With HSE06 on r2SCAN geometries, we obtain for cubic GaSb (gallium antimonide) (F-43m) (under a constant hydrostatic pressure of 8 GPa, in shear on (111) along [11-2], other stresses relaxed, stress and strain counted from the hydrostatic state) (remark: on a coarse k-mesh that may miss the band edges) a band gap at the r2SCAN maximum stress of 0.00 eV. Calculations on an ordered alloy with Sc on 1 of 8 Ga sites in GaN (gallium nitride) (P6<sub>3</sub>mc) (wurtzite structure, neutral Ga7ScN8 cell of symmetry P3m1, in tension along [0001], other stresses relaxed) with DFT-r2SCAN (remark: on a k-mesh that may miss the band edges) yield a computed energy gap E<sub>g</sub> at 12.5% elongation (top of the filled states to bottom of the empty states, vanishing if the solute adds free electrons or holes) of 1.38 eV, a computed energy gap E<sub>g</sub> at 12.9% elongation (top of the filled states to bottom of the empty states, vanishing if the solute adds free electrons or holes) of 1.36 eV, a computed energy gap E<sub>g</sub> at 13.3% elongation (top of the filled states to bottom of the empty states, vanishing if the solute adds free electrons or holes) of 1.34 eV and a computed energy gap E<sub>g</sub> at 15% elongation (top of the filled states to bottom of the empty states, vanishing if the solute adds free electrons or holes) of 1.28 eV. Calculations on rhombohedral GeTe (germanium telluride) (R3m) (polar rhombohedral structure, in uniaxial strain normal to (10-10), lateral lattice held) with HSE06 on r2SCAN geometries (remark: on a coarse k-mesh that may miss the band edges) yield a band gap at the r2SCAN maximum stress of 1.00 eV. Calculations on cubic ZnS (zinc sulfide) (F-43m) (in shear on (111) along [11-2], other stresses relaxed) with DFT-r2SCAN (remark: on a k-mesh that may miss the band edges) yield a computed E<sub>g</sub> at 59.5% strain in shear of 0.43 eV. With r2SCAN+rVV10, we obtain for hexagonal MoSe<sub>2</sub> (molybdenum diselenide) (P6<sub>3</sub>/mmc) (2H polytype) (remark: on a k-mesh that may miss the band edges) a computed bandgap of 0.99 eV. When it is measured, the band gap is 1.1 eV (2H, bulk, indirect). Calculations on an ordered alloy with Mg on 1 of 8 In sites in InP (F-43m) (neutral In7MgP8 cell of symmetry F-43m, in tension along [111], other stresses relaxed) with DFT-r2SCAN (remark: on a k-mesh that may miss the band edges) yield a computed energy gap E<sub>g</sub> at 0% elongation (top of the filled states to bottom of the empty states, vanishing if the solute adds free electrons or holes) of 0.00 eV, a computed energy gap E<sub>g</sub> at 1% elongation (top of the filled states to bottom of the empty states, vanishing if the solute adds free electrons or holes) of 0.00 eV, a computed energy gap E<sub>g</sub> at 2.5% elongation (top of the filled states to bottom of the empty states, vanishing if the solute adds free electrons or holes) of 0.00 eV, a computed energy gap E<sub>g</sub> at 5% elongation (top of the filled states to bottom of the empty states, vanishing if the solute adds free electrons or holes) of 0.00 eV, a computed energy gap E<sub>g</sub> at 7.5% elongation (top of the filled states to bottom of the empty states, vanishing if the solute adds free electrons or holes) of 0.00 eV and a computed energy gap E<sub>g</sub> at 10% elongation (top of the filled states to bottom of the empty states, vanishing if the solute adds free electrons or holes) of 0.00 eV. With DFT-r2SCAN, we obtain for tetragonal MgF<sub>2</sub> (magnesium fluoride) (P4<sub>2</sub>/mnm) (rutile-type structure, in tension along [001], other stresses relaxed) (remark: past the first instability in r2SCAN; on a coarse k-mesh that may miss the band edges) a band gap at the r2SCAN maximum stress of 6.50 eV.